Hf4B2GeZn (space group P-6m2, hexagonal); PBEsol; ΔE_f -0.43 eV atom⁻¹
Si7Ge2Sn5 (space group R3m, rhombohedral); PET-OMat-S (machine-learned potential); ΔE_f 0.13 eV atom⁻¹
Li3SbTe4 (space group Cmmm, orthorhombic); HSE06 (remark: doubtful: it includes the strain energy of another functional's geometry); ΔE_f -0.55 eV atom⁻¹
Ba4PtAu (space group C2/m); LDA; ΔE_f -0.46 eV atom⁻¹